We ran TASK on oxygen vacancy (V_O) in the vicinity of the HfO2/GaN(0001) interface (GaN(0001)/a-HfO2, Ga face, interface 1, distance 0.8 Å into a-HfO2) (remark: one site in one model; shallow levels aren't counted; includes a wider rearrangement of the stack; a lower structure may be missing) and found that its stable charge state at the VBM of GaN is 2 e and its lowest-energy charge state with the Fermi level at the GaN CBM is 0.00 e. When a vacant N site near the interface of Si3N4 on both polar faces of GaN (N-face (000-1) GaN/a-Si3N4 interface 2, site 3.7 Å into the Si3N4, bonded to 3 Si) is calculated with TASK (remark: one site in one model; shallow levels aren't counted; includes a wider rearrangement of the stack), the stable charge state at the VBM of GaN is 3 e and the lowest-energy charge state with the Fermi level at the GaN CBM is -1 e.